Calculated properties

1. Ru(0001) (clean surface), reaction Mo(NtBu)2(NMe2)2 → C12H29MoN4* + H* (by C-H scission; Mo(NtBu)2(NMe2)2 = bis(tert-butylimido)bis(dimethylamido)molybdenum), 1.57 nm² cell: RPBE//r2SCAN+rVV10 (remark: not checked against measurements) ΔE_rxn (separated reactants → adsorbed products, surface annealed) 0.18 eV
2. InGaZnO4 in the amorphous state, Zn atom (bonded to 4 O; to 5 O without the defect; 2.86 Å from the defect) at interstitial H (charge -1; as H on metal; nearest metals Ga at 1.6 Å, Zn at 1.8 Å, Zn at 2.9 Å, Ga at 3.1 Å and Zn at 3.5 Å): r²SCAN (remark: such values missed their lab check; a learned potential made the glass; usually not the lowest form at this charge; includes a lasting rearrangement of the glass) zinc-67 quadrupolar coupling C_Q -15.9 MHz, EFG asymmetry parameter η 0.86